Simulation summary

| Compound | Space group | Theory | Remark | Energy of mixing from SnO2 and WO2 in the P42/mnm structure [meV/atom] |
|---|---|---|---|---|
| tin(II) tungstate (SnWO4) | I4_1md | DFT-PBE | doubtful: the cell and its end members may not have kept one structure | 59.87 |